Calculated properties

Calculations on tetragonal Be$_3$BO$_4$ (P-42m, no. 111) with a search for other structures (HSE06, from learned potentials' guesses) yield an energy difference E(lowest other structure found) − E(crystal) of 42 meV/atom.